Simulation summary

We ran PW6B95-D3(BJ)//ωB97X-D3(BJ) on the gas-phase abstraction Co(acac)2 + CH3 → Co(CH3C(O)CHC(CH2)O)(acac) + CH4 (acac: acetylacetonate) (remark: the same calculation in ωB97M-V missed its lab check on activation energies) and found that its activation enthalpy at 298 K (from separated reactants, quintet path) is 28.3 kJ/mol.